Simulation summary

tetragonal SnO was studied in r²SCAN+rVV10 (remark: doubtful: it includes the strain energy of another functional's geometry), where its E − E(Cmc21) equals -151.8 meV atom⁻¹.